DFT results

LaAuZnAs$_2$ (No. 156) by r²SCAN -> magnetic moment 0.00 μB/atom